Relaxed structures from a DFT study of SiH3(NiPr2) adsorbed on fluorinated rutile SnO2(110), with 4.7 terminal F and 4.7 bridging F per nm²

They can include metastable forms and reference structures, such as a clean host or a free molecule. Learned potentials proposed many of the starting structures, and made any amorphous part.

A slab (C6F24H17NO84SiSn48), relaxed in r2SCAN+rVV10 with the first 78 atoms held:
181
Lattice="11.7086 0 0 4.0184 10.9974 0 0 0 35" pbc="T T F"
F 2.622 1.834 5.001
F 5.241 3.667 5.001
F 7.865 5.499 5.001
F 10.487 7.33 5.001
F 13.108 9.16 5.001
F 4.019 10.996 5
F 7.162 0.92 5.77
F 9.783 2.751 5.77
F 12.404 4.586 5.769
F 3.317 6.419 5.77
F 5.939 8.251 5.77
F 8.559 10.085 5.769
Sn 11.705 0.003 6.897
Sn 2.618 1.837 6.897
Sn 5.239 3.67 6.898
Sn 7.86 5.502 6.898
Sn 10.481 7.336 6.897
Sn 13.102 9.168 6.897
O 9.626 0.186 7.003
O 4.697 1.655 7.011
O 12.247 2.019 7.004
O 7.318 3.487 7.01
O 3.159 3.853 7.006
O 9.939 5.321 7.011
O 5.781 5.686 7.006
O 12.559 7.154 7.012
O 8.402 7.519 7.005
O 3.473 8.987 7.01
O 11.023 9.352 7.005
O 6.094 10.82 7.011
Sn 5.851 0.004 7.1
Sn 8.472 1.837 7.101
Sn 11.093 3.67 7.098
Sn 13.714 5.503 7.1
Sn 4.627 7.336 7.1
Sn 7.248 9.169 7.099
O 7.161 0.921 8.353
O 9.782 2.755 8.352
O 12.402 4.587 8.352
O 3.316 6.42 8.352
O 5.937 8.254 8.352
O 8.558 10.087 8.352
O 11.704 0.006 8.982
O 2.617 1.838 8.983
O 5.239 3.671 8.984
O 7.86 5.503 8.984
O 10.481 7.336 8.983
O 13.102 9.17 8.983
Sn 1.308 0.92 10.277
Sn 3.929 2.753 10.277
Sn 6.55 4.586 10.278
Sn 9.171 6.419 10.278
Sn 11.792 8.252 10.277
Sn 14.413 10.085 10.277
O 9.217 0.771 10.363
Sn 7.162 0.921 10.416
O 5.106 1.071 10.364
O 11.839 2.604 10.364
Sn 9.783 2.753 10.415
O 7.727 2.903 10.363
O 2.751 4.437 10.364
Sn 12.404 4.586 10.414
O 10.348 4.736 10.364
O 5.373 6.27 10.362
Sn 3.317 6.42 10.415
O 12.969 6.569 10.362
O 7.994 8.103 10.363
Sn 5.938 8.252 10.415
O 3.882 8.402 10.363
O 10.614 9.936 10.362
Sn 8.559 10.085 10.415
O 6.503 10.235 10.362
O 11.706 0.004 11.594
O 2.618 1.837 11.595
O 5.239 3.671 11.595
O 7.86 5.504 11.595
O 10.482 7.336 11.595
O 13.102 9.169 11.594
O 7.159 0.922 12.462
O 9.782 2.755 12.46
O 12.404 4.59 12.461
O 3.314 6.422 12.462
O 5.935 8.255 12.46
O 8.558 10.089 12.461
Sn 11.704 0.006 13.626
Sn 2.618 1.84 13.628
Sn 5.238 3.672 13.63
Sn 7.859 5.505 13.629
Sn 10.48 7.337 13.628
Sn 13.101 9.17 13.627
O 9.649 0.155 13.701
O 4.673 1.69 13.708
O 12.27 1.988 13.701
O 7.293 3.522 13.705
O 3.183 3.821 13.7
O 9.915 5.355 13.704
O 5.803 5.654 13.701
O 12.536 7.188 13.707
O 8.424 7.487 13.7
O 3.448 9.022 13.707
O 11.046 9.319 13.7
O 6.07 10.855 13.708
Sn 5.851 0.005 13.775
Sn 8.47 1.838 13.77
Sn 11.094 3.672 13.77
Sn 13.714 5.504 13.776
Sn 4.625 7.337 13.772
Sn 7.248 9.171 13.77
O 7.168 0.916 15.084
O 9.785 2.752 15.076
O 12.407 4.578 15.084
O 3.316 6.419 15.083
O 5.937 8.254 15.077
O 8.558 10.087 15.08
O 11.7 0.013 15.703
O 2.612 1.85 15.708
O 5.232 3.678 15.707
O 7.856 5.507 15.704
O 10.476 7.342 15.704
O 13.095 9.177 15.704
Sn 1.307 0.925 16.942
Sn 6.545 4.592 16.949
Sn 9.166 6.424 16.948
Sn 11.787 8.253 16.947
Sn 14.411 10.086 16.94
Sn 3.928 2.757 16.954
O 9.252 0.752 17.106
O 5.082 1.106 17.077
O 11.846 2.567 17.105
Sn 9.77 2.771 17.144
O 7.697 2.937 17.058
O 2.771 4.407 17.091
O 10.325 4.775 17.058
O 5.392 6.242 17.081
O 12.943 6.604 17.074
O 8.013 8.074 17.073
Sn 5.936 8.255 17.148
O 3.858 8.438 17.071
O 10.638 9.907 17.078
O 6.48 10.272 17.076
Sn 7.161 0.923 17.161
Sn 12.401 4.59 17.161
Sn 3.313 6.423 17.162
Sn 8.559 10.087 17.155
F 2.615 1.833 18.3
F 5.24 3.672 18.297
F 7.86 5.503 18.291
F 10.478 7.337 18.293
F 13.098 9.175 18.29
F 4.042 10.96 18.292
F 7.175 0.929 19.072
F 9.688 2.881 19.069
F 12.385 4.585 19.072
F 3.308 6.454 19.073
F 5.95 8.261 19.063
F 8.561 10.088 19.066
H 11.875 2.036 19.987
H 9.807 0.598 20.188
H 6.322 10.414 20.301
H 4.248 8.801 20.465
H 14.253 9.314 20.453
Si 10.87 1.381 20.838
C 3.36 8.951 21.078
C 6.501 10.499 21.371
H 1.723 1.492 21.545
H 3.062 7.986 21.49
H 7.532 10.821 21.518
N 0.139 0.201 21.736
H 10.293 2.35 21.806
H 6.385 9.506 21.81
C 1.534 0.52 22.012
C 3.63 9.937 22.229
H 13.272 10.584 22.433
H 4.392 9.492 22.874
C 14.068 10.165 23.051
H 13.714 9.21 23.443
C 1.796 0.665 23.517
H 2.825 0.994 23.666
H 14.257 10.842 23.885
H 1.126 1.405 23.958
H 5.687 10.715 24.041

A slab (C6F24H17NO84SiSn48), relaxed in r2SCAN+rVV10 with the first 78 atoms held:
181
Lattice="11.7086 0 0 4.0184 10.9974 0 0 0 35" pbc="T T F"
F 2.622 1.834 5.001
F 5.241 3.667 5.001
F 7.865 5.499 5.001
F 10.487 7.33 5.001
F 13.108 9.16 5.001
F 4.019 10.996 5
F 7.162 0.92 5.77
F 9.783 2.751 5.77
F 12.404 4.586 5.769
F 3.317 6.419 5.77
F 5.939 8.251 5.77
F 8.559 10.085 5.769
Sn 11.705 0.003 6.897
Sn 2.618 1.837 6.897
Sn 5.239 3.67 6.898
Sn 7.86 5.502 6.898
Sn 10.481 7.336 6.897
Sn 13.102 9.168 6.897
O 9.626 0.186 7.003
O 4.697 1.655 7.011
O 12.247 2.019 7.004
O 7.318 3.487 7.01
O 3.159 3.853 7.006
O 9.939 5.321 7.011
O 5.781 5.686 7.006
O 12.559 7.154 7.012
O 8.402 7.519 7.005
O 3.473 8.987 7.01
O 11.023 9.352 7.005
O 6.094 10.82 7.011
Sn 5.851 0.004 7.1
Sn 8.472 1.837 7.101
Sn 11.093 3.67 7.098
Sn 13.714 5.503 7.1
Sn 4.627 7.336 7.1
Sn 7.248 9.169 7.099
O 7.161 0.921 8.353
O 9.782 2.755 8.352
O 12.402 4.587 8.352
O 3.316 6.42 8.352
O 5.937 8.254 8.352
O 8.558 10.087 8.352
O 11.704 0.006 8.982
O 2.617 1.838 8.983
O 5.239 3.671 8.984
O 7.86 5.503 8.984
O 10.481 7.336 8.983
O 13.102 9.17 8.983
Sn 1.308 0.92 10.277
Sn 3.929 2.753 10.277
Sn 6.55 4.586 10.278
Sn 9.171 6.419 10.278
Sn 11.792 8.252 10.277
Sn 14.413 10.085 10.277
O 9.217 0.771 10.363
Sn 7.162 0.921 10.416
O 5.106 1.071 10.364
O 11.839 2.604 10.364
Sn 9.783 2.753 10.415
O 7.727 2.903 10.363
O 2.751 4.437 10.364
Sn 12.404 4.586 10.414
O 10.348 4.736 10.364
O 5.373 6.27 10.362
Sn 3.317 6.42 10.415
O 12.969 6.569 10.362
O 7.994 8.103 10.363
Sn 5.938 8.252 10.415
O 3.882 8.402 10.363
O 10.614 9.936 10.362
Sn 8.559 10.085 10.415
O 6.503 10.235 10.362
O 11.706 0.004 11.594
O 2.618 1.837 11.595
O 5.239 3.671 11.595
O 7.86 5.504 11.595
O 10.482 7.336 11.595
O 13.102 9.169 11.594
O 7.161 0.92 12.461
O 9.783 2.754 12.46
O 12.404 4.589 12.461
O 3.316 6.421 12.461
O 5.937 8.254 12.462
O 8.557 10.085 12.461
Sn 11.706 0.005 13.627
Sn 2.618 1.839 13.628
Sn 5.239 3.671 13.63
Sn 7.859 5.503 13.63
Sn 10.479 7.336 13.626
Sn 13.103 9.17 13.626
O 9.65 0.155 13.698
O 4.674 1.688 13.703
O 12.271 1.987 13.701
O 7.295 3.521 13.702
O 3.184 3.82 13.702
O 9.915 5.354 13.702
O 5.804 5.652 13.702
O 12.536 7.188 13.707
O 8.424 7.485 13.701
O 3.45 9.021 13.703
O 11.047 9.318 13.702
O 6.071 10.854 13.705
Sn 5.85 0.003 13.772
Sn 8.472 1.837 13.769
Sn 11.094 3.671 13.772
Sn 13.714 5.504 13.774
Sn 4.627 7.337 13.774
Sn 7.247 9.169 13.776
O 7.163 0.921 15.078
O 9.781 2.753 15.078
O 12.404 4.584 15.081
O 3.318 6.419 15.08
O 5.938 8.251 15.083
O 8.562 10.082 15.082
O 11.702 0.011 15.703
O 2.62 1.843 15.703
O 5.242 3.67 15.708
O 7.858 5.5 15.707
O 10.471 7.335 15.7
O 13.101 9.179 15.701
Sn 1.313 0.923 16.942
Sn 11.79 8.248 16.929
Sn 14.415 10.089 16.947
Sn 3.929 2.756 16.951
Sn 6.547 4.588 16.954
Sn 9.166 6.419 16.95
O 9.238 0.744 17.083
Sn 7.157 0.921 17.149
O 5.083 1.103 17.074
O 11.859 2.571 17.078
O 7.704 2.934 17.092
O 2.775 4.406 17.077
O 10.322 4.769 17.071
O 5.394 6.24 17.084
O 12.945 6.601 17.061
O 8.014 8.069 17.085
O 3.855 8.437 17.071
O 10.64 9.902 17.077
O 6.485 10.268 17.068
Sn 9.784 2.759 17.151
Sn 12.404 4.587 17.159
Sn 3.315 6.421 17.156
Sn 5.935 8.256 17.163
Sn 8.559 10.084 17.159
F 0.018 0 18.29
F 2.62 1.838 18.292
F 5.24 3.668 18.298
F 7.86 5.501 18.298
F 10.485 7.333 18.287
F 13.099 9.155 18.281
F 7.138 0.893 19.07
F 9.797 2.776 19.073
F 12.395 4.599 19.067
F 3.295 6.437 19.066
F 5.914 8.277 19.073
F 8.567 10.091 19.071
H 9.636 0.297 19.645
H 11.308 9.351 20.01
H 14.299 8.544 20.386
Si 9.508 0.74 21.05
C 11.048 9.043 21.021
H 3.78 9.691 21.039
H 9.964 8.933 21.06
H 11.508 8.076 21.235
H 8.517 1.804 21.263
C 14.813 8.868 21.289
H 10.849 1.091 21.568
H 3.721 8.037 21.631
H 7.004 0.062 21.704
N 12.935 10.342 21.946
C 11.49 10.121 22.016
C 13.819 9.262 22.381
H 13.191 8.395 22.599
H 9.941 9.725 23.446
C 11.028 9.805 23.439
H 15.2 10.516 23.492
C 14.548 9.66 23.672
H 11.434 8.856 23.795
H 3.454 8.825 24.011
H 11.324 10.595 24.13
H 13.84 9.92 24.459

A slab (C6F24H17NO84SiSn48), relaxed in r2SCAN+rVV10 with the first 78 atoms held:
181
Lattice="11.7086 0 0 4.0184 10.9974 0 0 0 35" pbc="T T F"
F 2.622 1.834 5.001
F 5.241 3.667 5.001
F 7.865 5.499 5.001
F 10.487 7.33 5.001
F 13.108 9.16 5.001
F 4.019 10.996 5
F 7.162 0.92 5.77
F 9.783 2.751 5.77
F 12.404 4.586 5.769
F 3.317 6.419 5.77
F 5.939 8.251 5.77
F 8.559 10.085 5.769
Sn 11.705 0.003 6.897
Sn 2.618 1.837 6.897
Sn 5.239 3.67 6.898
Sn 7.86 5.502 6.898
Sn 10.481 7.336 6.897
Sn 13.102 9.168 6.897
O 9.626 0.186 7.003
O 4.697 1.655 7.011
O 12.247 2.019 7.004
O 7.318 3.487 7.01
O 3.159 3.853 7.006
O 9.939 5.321 7.011
O 5.781 5.686 7.006
O 12.559 7.154 7.012
O 8.402 7.519 7.005
O 3.473 8.987 7.01
O 11.023 9.352 7.005
O 6.094 10.82 7.011
Sn 5.851 0.004 7.1
Sn 8.472 1.837 7.101
Sn 11.093 3.67 7.098
Sn 13.714 5.503 7.1
Sn 4.627 7.336 7.1
Sn 7.248 9.169 7.099
O 7.161 0.921 8.353
O 9.782 2.755 8.352
O 12.402 4.587 8.352
O 3.316 6.42 8.352
O 5.937 8.254 8.352
O 8.558 10.087 8.352
O 11.704 0.006 8.982
O 2.617 1.838 8.983
O 5.239 3.671 8.984
O 7.86 5.503 8.984
O 10.481 7.336 8.983
O 13.102 9.17 8.983
Sn 1.308 0.92 10.277
Sn 3.929 2.753 10.277
Sn 6.55 4.586 10.278
Sn 9.171 6.419 10.278
Sn 11.792 8.252 10.277
Sn 14.413 10.085 10.277
O 9.217 0.771 10.363
Sn 7.162 0.921 10.416
O 5.106 1.071 10.364
O 11.839 2.604 10.364
Sn 9.783 2.753 10.415
O 7.727 2.903 10.363
O 2.751 4.437 10.364
Sn 12.404 4.586 10.414
O 10.348 4.736 10.364
O 5.373 6.27 10.362
Sn 3.317 6.42 10.415
O 12.969 6.569 10.362
O 7.994 8.103 10.363
Sn 5.938 8.252 10.415
O 3.882 8.402 10.363
O 10.614 9.936 10.362
Sn 8.559 10.085 10.415
O 6.503 10.235 10.362
O 11.706 0.004 11.594
O 2.618 1.837 11.595
O 5.239 3.671 11.595
O 7.86 5.504 11.595
O 10.482 7.336 11.595
O 13.102 9.169 11.594
O 7.161 0.922 12.462
O 9.783 2.752 12.461
O 12.405 4.585 12.461
O 3.317 6.419 12.461
O 5.937 8.254 12.461
O 8.557 10.087 12.461
Sn 11.703 0.003 13.625
Sn 2.618 1.837 13.624
Sn 5.241 3.672 13.626
Sn 7.862 5.504 13.63
Sn 10.481 7.336 13.631
Sn 13.101 9.168 13.629
O 9.648 0.152 13.7
O 4.675 1.689 13.702
O 12.27 1.985 13.703
O 7.297 3.522 13.702
O 3.185 3.82 13.702
O 9.917 5.354 13.701
O 5.806 5.653 13.701
O 12.537 7.186 13.701
O 8.426 7.486 13.702
O 3.448 9.018 13.701
O 11.045 9.318 13.701
O 6.07 10.852 13.703
Sn 5.851 0.005 13.774
Sn 8.473 1.837 13.775
Sn 11.093 3.669 13.774
Sn 13.715 5.502 13.773
Sn 4.627 7.336 13.774
Sn 7.248 9.169 13.774
O 7.162 0.919 15.082
O 9.782 2.755 15.082
O 12.403 4.588 15.08
O 3.316 6.418 15.081
O 5.939 8.25 15.081
O 8.56 10.085 15.082
O 2.621 1.838 15.695
O 5.247 3.676 15.699
O 7.865 5.507 15.707
O 10.48 7.336 15.709
O 13.095 9.166 15.705
O 15.715 10.996 15.697
Sn 1.303 0.918 16.924
Sn 3.934 2.758 16.93
Sn 6.555 4.589 16.948
Sn 14.408 10.08 16.945
Sn 9.172 6.421 16.956
Sn 11.789 8.251 16.955
O 9.24 0.736 17.072
O 5.084 1.108 17.07
O 11.864 2.568 17.065
O 7.707 2.937 17.08
O 2.776 4.402 17.069
O 10.327 4.768 17.086
O 5.399 6.239 17.078
O 12.945 6.598 17.084
O 8.017 8.075 17.092
O 3.856 8.431 17.072
O 10.63 9.902 17.089
O 6.476 10.269 17.06
Sn 7.163 0.92 17.159
Sn 9.784 2.751 17.161
Sn 12.405 4.584 17.157
Sn 3.317 6.418 17.159
Sn 5.936 8.254 17.159
Sn 8.554 10.09 17.16
F 2.616 1.835 18.273
F 5.241 3.672 18.288
F 7.861 5.503 18.298
F 10.481 7.335 18.301
F 13.101 9.168 18.295
F 4.021 10.994 18.284
F 7.159 0.922 19.068
F 9.813 2.727 19.071
F 12.433 4.548 19.07
F 3.326 6.398 19.07
F 5.921 8.281 19.069
F 8.501 10.154 19.072
H 2.916 3.466 20.097
H 4.663 1.44 20.247
H 2.618 1.149 20.415
H 11.839 1.078 20.408
H 4.211 4.499 20.717
H 12.432 2.702 20.79
H 5.835 2.565 20.92
H 5.525 10.032 20.943
C 3.385 3.848 21.004
C 0.67 1.674 21.147
C 5.007 1.902 21.173
C 2.07 1.073 21.354
H 2.64 4.445 21.532
C 6.018 10.593 21.738
H 5.387 1.107 21.815
C 3.912 2.702 21.879
H 7.019 10.18 21.865
H 11.803 1.65 22.075
N 2.819 1.846 22.34
H 5.447 10.446 22.658
H 4.348 3.151 22.78
Si 2.502 1.799 24.054
H 1.163 1.232 24.31
H 2.598 3.188 24.56
H 3.533 0.978 24.743

A slab (C6F24H17NO84SiSn48), relaxed in r2SCAN+rVV10 with the first 78 atoms held:
181
Lattice="11.7086 0 0 4.0184 10.9974 0 0 0 35" pbc="T T F"
F 2.622 1.834 5.001
F 5.241 3.667 5.001
F 7.865 5.499 5.001
F 10.487 7.33 5.001
F 13.108 9.16 5.001
F 4.019 10.996 5
F 7.162 0.92 5.77
F 9.783 2.751 5.77
F 12.404 4.586 5.769
F 3.317 6.419 5.77
F 5.939 8.251 5.77
F 8.559 10.085 5.769
Sn 11.705 0.003 6.897
Sn 2.618 1.837 6.897
Sn 5.239 3.67 6.898
Sn 7.86 5.502 6.898
Sn 10.481 7.336 6.897
Sn 13.102 9.168 6.897
O 9.626 0.186 7.003
O 4.697 1.655 7.011
O 12.247 2.019 7.004
O 7.318 3.487 7.01
O 3.159 3.853 7.006
O 9.939 5.321 7.011
O 5.781 5.686 7.006
O 12.559 7.154 7.012
O 8.402 7.519 7.005
O 3.473 8.987 7.01
O 11.023 9.352 7.005
O 6.094 10.82 7.011
Sn 5.851 0.004 7.1
Sn 8.472 1.837 7.101
Sn 11.093 3.67 7.098
Sn 13.714 5.503 7.1
Sn 4.627 7.336 7.1
Sn 7.248 9.169 7.099
O 7.161 0.921 8.353
O 9.782 2.755 8.352
O 12.402 4.587 8.352
O 3.316 6.42 8.352
O 5.937 8.254 8.352
O 8.558 10.087 8.352
O 11.704 0.006 8.982
O 2.617 1.838 8.983
O 5.239 3.671 8.984
O 7.86 5.503 8.984
O 10.481 7.336 8.983
O 13.102 9.17 8.983
Sn 1.308 0.92 10.277
Sn 3.929 2.753 10.277
Sn 6.55 4.586 10.278
Sn 9.171 6.419 10.278
Sn 11.792 8.252 10.277
Sn 14.413 10.085 10.277
O 9.217 0.771 10.363
Sn 7.162 0.921 10.416
O 5.106 1.071 10.364
O 11.839 2.604 10.364
Sn 9.783 2.753 10.415
O 7.727 2.903 10.363
O 2.751 4.437 10.364
Sn 12.404 4.586 10.414
O 10.348 4.736 10.364
O 5.373 6.27 10.362
Sn 3.317 6.42 10.415
O 12.969 6.569 10.362
O 7.994 8.103 10.363
Sn 5.938 8.252 10.415
O 3.882 8.402 10.363
O 10.614 9.936 10.362
Sn 8.559 10.085 10.415
O 6.503 10.235 10.362
O 11.706 0.004 11.594
O 2.618 1.837 11.595
O 5.239 3.671 11.595
O 7.86 5.504 11.595
O 10.482 7.336 11.595
O 13.102 9.169 11.594
O 7.162 0.919 12.461
O 9.784 2.752 12.46
O 12.406 4.587 12.46
O 3.316 6.419 12.461
O 5.938 8.254 12.461
O 8.559 10.085 12.462
Sn 11.705 0.003 13.626
Sn 2.62 1.838 13.626
Sn 5.241 3.67 13.629
Sn 7.861 5.502 13.63
Sn 10.48 7.335 13.628
Sn 13.102 9.168 13.627
O 9.649 0.153 13.701
O 4.676 1.688 13.701
O 12.272 1.985 13.705
O 7.296 3.52 13.701
O 3.186 3.82 13.703
O 9.916 5.353 13.701
O 5.806 5.652 13.704
O 12.536 7.186 13.705
O 8.425 7.484 13.703
O 3.449 9.019 13.7
O 11.046 9.317 13.703
O 6.072 10.853 13.705
Sn 5.851 0.003 13.774
Sn 8.472 1.836 13.771
Sn 11.095 3.67 13.771
Sn 13.715 5.503 13.775
Sn 4.628 7.336 13.772
Sn 7.249 9.169 13.775
O 7.161 0.922 15.081
O 9.78 2.756 15.077
O 12.405 4.585 15.08
O 3.318 6.42 15.081
O 5.938 8.251 15.081
O 8.561 10.084 15.085
O 11.702 0 15.7
O 2.63 1.838 15.7
O 5.247 3.669 15.707
O 7.862 5.499 15.709
O 10.474 7.334 15.704
O 13.1 9.168 15.704
Sn 1.314 0.92 16.927
Sn 3.934 2.755 16.949
Sn 11.789 8.244 16.941
Sn 14.411 10.083 16.946
Sn 6.551 4.587 16.955
Sn 9.17 6.417 16.955
O 9.239 0.739 17.068
O 5.088 1.104 17.086
O 11.863 2.566 17.061
Sn 9.786 2.756 17.148
O 7.707 2.933 17.094
O 2.78 4.404 17.072
O 10.328 4.768 17.079
O 5.397 6.24 17.085
O 12.945 6.593 17.073
O 8.014 8.068 17.088
O 3.857 8.435 17.076
O 10.639 9.902 17.083
O 6.483 10.267 17.067
Sn 7.161 0.919 17.157
Sn 12.408 4.58 17.159
Sn 3.316 6.418 17.158
Sn 5.937 8.254 17.156
Sn 8.56 10.084 17.163
F 0.015 0.006 18.281
F 2.615 1.84 18.286
F 5.241 3.671 18.298
F 7.861 5.5 18.3
F 10.482 7.333 18.294
F 13.101 9.136 18.289
F 7.183 0.901 19.079
F 9.826 2.748 19.064
F 12.418 4.547 19.07
F 3.311 6.427 19.069
F 5.909 8.293 19.071
F 8.54 10.102 19.073
H 9.629 0.203 19.547
H 5.466 10.489 20.277
H 2.23 1.01 20.741
H 11.592 1.493 20.722
H 4.115 8.507 20.692
Si 9.34 0.202 20.993
C 1.571 0.212 21.084
H 14.125 8.285 21.14
H 8.918 1.544 21.443
H 12.394 10.147 21.361
C 11.951 0.832 21.523
C 3.428 8.41 21.531
N 14.908 10.846 21.748
H 6.098 10.708 21.908
H 3.687 7.501 22.076
C 15.216 9.619 22.471
H 1.182 2.461 22.579
C 12.139 1.695 22.779
H 4.533 9.707 22.834
H 11.206 2.184 23.059
H 13.259 9.303 23.372
H 0.775 1.08 23.613
C 14.295 9.448 23.682
H 14.602 8.565 24.244
H 14.346 10.317 24.338

A slab (C6F24H17NO84SiSn48), relaxed in r2SCAN+rVV10 with the first 78 atoms held:
181
Lattice="11.7086 0 0 4.0184 10.9974 0 0 0 35" pbc="T T F"
F 2.622 1.834 5.001
F 5.241 3.667 5.001
F 7.865 5.499 5.001
F 10.487 7.33 5.001
F 13.108 9.16 5.001
F 4.019 10.996 5
F 7.162 0.92 5.77
F 9.783 2.751 5.77
F 12.404 4.586 5.769
F 3.317 6.419 5.77
F 5.939 8.251 5.77
F 8.559 10.085 5.769
Sn 11.705 0.003 6.897
Sn 2.618 1.837 6.897
Sn 5.239 3.67 6.898
Sn 7.86 5.502 6.898
Sn 10.481 7.336 6.897
Sn 13.102 9.168 6.897
O 9.626 0.186 7.003
O 4.697 1.655 7.011
O 12.247 2.019 7.004
O 7.318 3.487 7.01
O 3.159 3.853 7.006
O 9.939 5.321 7.011
O 5.781 5.686 7.006
O 12.559 7.154 7.012
O 8.402 7.519 7.005
O 3.473 8.987 7.01
O 11.023 9.352 7.005
O 6.094 10.82 7.011
Sn 5.851 0.004 7.1
Sn 8.472 1.837 7.101
Sn 11.093 3.67 7.098
Sn 13.714 5.503 7.1
Sn 4.627 7.336 7.1
Sn 7.248 9.169 7.099
O 7.161 0.921 8.353
O 9.782 2.755 8.352
O 12.402 4.587 8.352
O 3.316 6.42 8.352
O 5.937 8.254 8.352
O 8.558 10.087 8.352
O 11.704 0.006 8.982
O 2.617 1.838 8.983
O 5.239 3.671 8.984
O 7.86 5.503 8.984
O 10.481 7.336 8.983
O 13.102 9.17 8.983
Sn 1.308 0.92 10.277
Sn 3.929 2.753 10.277
Sn 6.55 4.586 10.278
Sn 9.171 6.419 10.278
Sn 11.792 8.252 10.277
Sn 14.413 10.085 10.277
O 9.217 0.771 10.363
Sn 7.162 0.921 10.416
O 5.106 1.071 10.364
O 11.839 2.604 10.364
Sn 9.783 2.753 10.415
O 7.727 2.903 10.363
O 2.751 4.437 10.364
Sn 12.404 4.586 10.414
O 10.348 4.736 10.364
O 5.373 6.27 10.362
Sn 3.317 6.42 10.415
O 12.969 6.569 10.362
O 7.994 8.103 10.363
Sn 5.938 8.252 10.415
O 3.882 8.402 10.363
O 10.614 9.936 10.362
Sn 8.559 10.085 10.415
O 6.503 10.235 10.362
O 11.706 0.004 11.594
O 2.618 1.837 11.595
O 5.239 3.671 11.595
O 7.86 5.504 11.595
O 10.482 7.336 11.595
O 13.102 9.169 11.594
O 7.154 0.917 12.449
O 9.798 2.766 12.455
O 12.41 4.599 12.473
O 3.311 6.426 12.475
O 5.932 8.258 12.475
O 8.54 10.076 12.466
Sn 11.708 0.009 13.624
Sn 2.619 1.842 13.633
Sn 5.236 3.674 13.632
Sn 7.858 5.506 13.634
Sn 10.477 7.335 13.633
Sn 13.099 9.17 13.624
O 9.648 0.159 13.711
O 4.675 1.687 13.727
Sn 8.478 1.844 13.713
O 12.272 1.993 13.722
O 7.296 3.519 13.72
O 3.183 3.822 13.733
O 9.915 5.353 13.734
O 5.804 5.652 13.738
O 8.423 7.486 13.734
O 11.042 9.319 13.719
O 6.073 10.857 13.744
Sn 9.853 10.992 13.739
Sn 11.106 3.681 13.77
Sn 13.715 5.506 13.798
O 12.532 7.19 13.751
Sn 4.624 7.337 13.788
O 3.445 9.026 13.754
Sn 7.241 9.167 13.799
O 7.174 0.914 15.036
O 9.773 2.745 15.075
O 12.393 4.574 15.132
O 3.317 6.414 15.115
O 5.94 8.247 15.116
O 8.583 10.093 15.118
O 11.687 0.059 15.719
O 2.62 1.858 15.74
O 5.248 3.654 15.737
O 7.871 5.485 15.74
O 10.458 7.345 15.74
O 13.063 9.214 15.729
Sn 14.431 10.077 16.929
Sn 1.314 0.929 16.972
Sn 7.16 0.926 17.033
Sn 3.925 2.773 16.992
Sn 6.531 4.608 16.975
Sn 9.153 6.428 16.993
Sn 11.786 8.246 16.963
Sn 9.767 2.769 17.106
O 5.384 6.252 17.14
O 12.936 6.605 17.12
O 3.853 8.434 17.085
O 6.489 10.278 17.102
O 9.232 0.748 17.199
O 5.128 1.125 17.197
O 11.812 2.561 17.227
O 7.693 2.915 17.164
O 2.764 4.415 17.158
Sn 12.399 4.593 17.214
O 10.293 4.746 17.199
Sn 3.31 6.427 17.192
O 8.014 8.085 17.16
Sn 5.93 8.264 17.194
O 10.665 9.942 17.232
Sn 8.55 10.095 17.194
F 2.62 1.836 18.342
F 7.847 5.49 18.35
F 10.483 7.347 18.348
F 4.054 10.945 18.313
F 5.25 3.678 18.353
F 13.113 9.185 18.352
F 12.343 4.599 19.136
F 3.263 6.503 19.112
F 5.893 8.315 19.112
F 8.579 10.177 19.123
F 9.402 2.623 19.244
F 7.588 1.01 19.347
H 10.278 0.616 19.818
H 12.383 9.861 20.144
Si 8.995 1.168 20.231
H 10.094 9.34 20.414
H 14.591 9.842 20.642
H 13.393 7.706 20.819
N 12.609 10.375 20.998
H 11.13 8.104 21.166
H 6.106 0.747 21.274
C 10.561 9.015 21.347
H 8.813 1.974 21.437
C 13.897 9.717 21.476
C 13.749 8.224 21.71
H 3.028 7.815 21.927
C 11.42 10.127 21.927
H 9.751 8.775 22.037
C 6.57 0.374 22.188
H 10.621 0.515 22.463
H 13.094 7.994 22.552
H 7.144 1.172 22.656
C 14.454 10.458 22.678
H 5.762 0.103 22.869
H 11.857 9.802 22.872
H 3.697 10.008 22.959
H 13.789 10.396 23.542
